Computed values

| formula | symmetry | method | avg. distance from Ta to its 15 NNs [angstrom] |
|---|---|---|---|
| Ta$_{2}$TiFe$_{3}$As$_{3}$ | Amm2 | PBEsol | 2.864 |
| TaVFe$_{2}$P$_{2}$ | Pmn2$_{1}$ | r²SCAN | 2.760 |